Simulation summary

According to r2SCAN+rVV10, the etch step (*Si)3Si• + COF2(g) → (*Si)3SiF + COF(g) (the dangling bond taking F from COF2) on Si(111) surface with each topmost Si atom bonded to one H atom (simulation box with 1.15 nm² in-plane area) has a Si-F distance at the transition state (a bond that the reaction forms) of 2.10 Å, a fluorine–carbon separation in the transition state for the bond that breaks of 1.53 angstrom and a transition-state imaginary frequency ν‡ (lower limit) of 640 cm⁻¹. According to r2SCAN+rVV10, the etch step (*O)2Si(OH)2 + HF(g) + HF(g) → (*O)2SiF(OH) + HF(g) + H2O(g) (HF replacing OH, with a second HF as the proton's relay) on α-quartz SiO2(0001) with 9.7 geminal OH groups per nm² (periodic surface cell, 1.44 nm² in area) has a Si-F separation at the saddle point (bond formed in the reaction) of 2.05 angstrom, a F-H separation at the saddle point (bond formed in the reaction) of 1.15 angstrom, an O-H separation at the saddle point (bond formed in the reaction) of 1.02 angstrom, a F-H distance at the transition state, a bond that the reaction breaks, shorter of two of 1.13 angstrom, a F-H distance at the transition state, a bond that the reaction breaks, longer of two of 1.46 angstrom and a silicon-oxygen distance in the transition-state geometry, for the bond that breaks of 1.75 angstrom. According to r2SCAN+rVV10, the etch step (*N)2(*NH)Si(NH2) + HF(g) → (*N)2SiF(NH2)···*NH2 (HF adding across the Si-N back bond (to *NH)) on β-Si3N4(0001) with 6.0 NH2 and 6.0 NH per nm² (1.50 nm² cell) (remark: the saddle covers only part of the step) has a Si-F separation at the saddle point (bond formed in the reaction) of 2.25 angstrom, a N-H separation at the saddle point (bond formed in the reaction) of 1.03 angstrom, a fluorine-hydrogen distance in the transition-state geometry, for the bond that breaks of 1.65 angstrom and a ν_imag of the transition state (lower bound) of 270 cm⁻¹.